Computed values

At the HISS level, a Si dangling bond (backed by two O and one Si) with added Br near the interface of SiO2 on Si0.75Ge0.25(110) strained to Si (1.4 Å into the amorphous SiO2 from interface 1) (remark: one site in one model; the site was built around H, so may be tight; a lower structure may be missing; not checked against measurements) shows a passivation reaction energy relative to Br2 molecules, with the Fermi level at Si0.75Ge0.25 midgap (negative if exothermic) of -2.16 eV and an energy of passivation by HBr with release of 1/2 H2 (exothermic if negative), Fermi level at mid-gap of Si0.75Ge0.25 of -1.60 eV.